* FeB-type titanium monosilicide (Pnma, orthorhombic): DFT (r2SCAN) enthalpy of formation -0.80 eV per atom [measured: formation enthalpy = -39.2 kcal/mol (298 K)]
* Y2PtZn5 (P2_1/m, monoclinic), neutral vacant Zn site (VZn) (7-fold site), 32-atom cell, from the pure elements: PET-MAD-S 1.6 (machine-learned potential) defect formation energy 1.46 eV
* Ag2SnSb (P2_1/m, monoclinic), neutral Ag-on-Sn antisite (AgSn), 32-atom cell, from the pure elements: PET-OMat-S (machine-learned potential) defect formation energy 0.34 eV
* Bi3Sb3S2Te7 (P1, triclinic), Se incorporated on the Te sublattice (SeTe) (site 1 of 7), 1 in 14: rVV10 a-axis lattice constant 4.334 Å, cell parameter along the b axis 10.43 Å, c lattice constant 11.44 Å, ⟨dNN⟩ (dopant site, 6-fold coordination) 3.177 Å, lattice volume change on a per-atom basis -0.937 %
* Ca2MgAu3Al4 (C222, orthorhombic): optB88-vdW N(E) within ~0.4 eV of EF 0.500 states/eV per atom
* PtCu6Zn (P4/mmm), neutral Cu vacancy (site 1 of 2), 32-atom cell, from the pure elements: DFT (PBEsol) defect formation energy 1.19 eV
* Heusler Co2MnGa, Zn incorporated on the Mn sublattice (ZnMn), 1 in 8: PBEsol+DMFT maximum long-time d-shell magnetic moment in the paramagnetic phase 3.343 μ_B, largest instantaneous d-electron local moment 3.547 μ_B
* Au3Cu (P6_3/mmc, hexagonal): DFT (r2SCAN) enthalpy of formation -0.02 eV per atom [measured: Au3Cu (phase not stated): formation enthalpy = -16.1 kJ/mol (298 K)]
* WCo5 (10-10) surface (P-62m, hexagonal), 3.8 Å film: EAM (force field) surface energy per unit area 2.09 J/m2
* KMg2Cd2As3 (11-20) surface (R-3m, rhombohedral), 11.0 Å film: DFT (PBEsol) theoretical minimum direct band gap 0.591 eV
* KCr3S5 (C2/m), neutral S vacancy (site 4 of 5), 36-atom cell: AM05 (remark: not the ground state; doubtful: the moment doesn't fit the electron count, so bands are partly filled on this k-mesh) net spin magnetisation per cell 37.88 μ_B, maximum local spin moment 3.437 μ_B
* Y2BiSbO6 (R3, rhombohedral): hybrid DFT (HSE06) (remark: doubtful) V/N 17.8 Å³ per atom